Calculated properties

r2SCAN on HSE06 geometries run on monoclinic ZrO2 (P21/c), interstitial O, charge +1, spin 1/2, about C1 symmetry, nucleus: Zr with 7 O at 2.07 to 2.27 Å, 3.25 Å from the atom with the most spin (remark: this charge is never the stable one) finished: quadrupole coupling eQVzz/h of ⁹¹Zr = -14.3 MHz, net spin on the atom (in its Voronoi cell) = -0.002 electrons
r²SCAN run on a-In–Ga–Zn–O with cation ratio In:Ga:Zn = 1:1:4, O vacancy holding one H (charge 0; as H on metal; the missing O was bonded to 2 Ga and 2 Zn; nearest metals Zn at 1.4 Å, Ga at 1.9 Å, Ga at 2.3 Å, Zn at 2.6 Å and Zn at 3.0 Å) (remark: not checked against measurements; a learned potential made the glass; this form is never the stable one in HSE06) finished: standard deviation of the whole ESR pattern from In, Ga and H hyperfine splittings = 48.0 mT, standard deviation of the whole ESR pattern from In, Ga and H hyperfine splittings (without the nucleus that adds most) = 4.9 mT, participation ratio of the spin (as a share of a cell of about 160 atoms) = 0.050
DFT-LDA run on polar orthorhombic (Pca21) ZrO2 with Gd on 6.25% of the cation sites and F on 3.12% of the anion sites, stress-free, one quasi-random Zr30Gd2O62F2 cell (remark: not checked against measurements) finished: mean optical permittivity = 5.36
r²SCAN run on amorphous InGaZnO4 (cooled at 270 K/ps), Ga atom (bonded to 4 O; 3.40 Å from the defect) at interstitial H (charge +1; as a hydroxyl; nearest metals Ga at 2.5 Å, Zn at 2.5 Å, Ga at 2.7 Å, Ga at 3.4 Å and In at 3.4 Å) (remark: such values missed their lab check; a learned potential made the glass) finished: quadrupole coupling C_Q of ⁷¹Ga = -19.7 MHz, field-gradient asymmetry η = 0.31
ωB97X-D3(BJ) run on gas-phase reaction MoCp2 + Si(NH2)4 → MoH(NHSi(NH2)3)Cp2, second reactant: a molecular model of an amino group; surface modeled: silicon nitride finished: H-N distance (broken bond, in the product) = 2.39 Å, H-N Mayer bond order (broken bond, in the product) = 0.00, Mo-H distance (new bond in the product) = 1.66 Å, Mo-H Mayer bond order (new bond in the product) = 0.82, Mo-N distance (new bond in the product) = 2.09 Å, Mo-N Mayer bond order (new bond in the product) = 0.80
DFT-LDA run on wurtzite Al0.75Sc0.25N with Ti on 8.33% of the cation sites and C on 8.33% of the anion sites, stress-free, one quasi-random Al32Sc12Ti4C4N44 cell (remark: not checked against measurements) finished: lattice constant a = 3.246 Å, lattice constant c = 4.881 Å
r²SCAN run on InP (F-43m), Si_In substitutional defect at a 30° Shockley partial with P core, Burgers vector 1/6⟨112⟩, line along ⟨110⟩, glide plane (111), core structure: glide set, with its core atoms paired along the line, one defect per 16.7 Å of line (remark: not checked against measurements; includes the potential of a charged line, which depends on the cell) finished: transition level above the bulk valence band (+1/-1, at the core) = 0.75 eV
HSE06-D3(BJ)//r2SCAN+rVV10 run on Si(100)-(2×1), with one Cl on each dimer atom, etch step (*Si)2CCl2 + HCl(g) → (*Si)CHCl2 + *SiCl (HCl breaking the C-Si back bond; once the site has reacted with 1 Cl2; C in place of the reacting Si atom), 1.18 nm² cell (remark: not checked against measurements; includes the strain of a crowded layer) finished: adsorption energy before reaction (negative if bound) = -0.17 eV, reaction energy (from the separated reactants to the product) = -0.68 eV
RPBE//r2SCAN+rVV10 run on Ir(111) + 3.9 S/nm² (adsorbed on the bare surface), reaction H2S(g) → S(surface) + H2(g), 0.76 nm² cell (remark: r2SCAN+rVV10 missed its lab check) finished: mean reaction energy (from zero up to this coverage) = -1.72 eV
HSE run on Mn-for-Hf substitution in a freestanding 1T-phase HfS2 monolayer (remark: one charge is never the lowest in HSE06 (negative U); such values missed their lab check) finished: transition level above valence band (+2/+1) = 0.12 eV, transition level below conduction band (+2/+1) = 2.06 eV, transition level relative to the vacuum level (+2/+1) = -6.93 eV
HSE06 on r2SCAN geometries run on amorphous In-Ga oxide (In:Ga = 1:1), Ga atom (bonded to 4 O; to 5 O without the defect; 3.56 Å from the defect) at an O vacancy holding one H (charge +1; as H on metal; the missing O was bonded to 2 In and 1 Ga; nearest metals Ga at 1.7 Å, In at 2.1 Å, In at 2.8 Å, Ga at 3.1 Å and Ga at 3.2 Å) (remark: such values missed their lab check; a learned potential made the glass) finished: quadrupole coupling C_Q of ⁷¹Ga = -18.8 MHz
transition-state theory on HSE06-D3(BJ)//r2SCAN+rVV10 run on a-HfO2 with a surface OH coverage of 6.7 per nm², reaction O-H* + MoOF4 → O-MoOF3* + HF, 1.19 nm² cell, gas at 10 Pa (remark: r2SCAN+rVV10 missed its lab check on sticking probabilities; includes a rearrangement of the surface; one patch of a glass that a learned potential made; the adsorbed molecule has a nearly broken bond; the products lie above the transition state; the saddle covers only part of the step) finished: Arrhenius activation energy of the reaction from the adsorbed state (250 °C) = 0.72 eV, log10 of the rate constant of the reaction from the adsorbed state in s⁻¹ (250 °C) = 6.0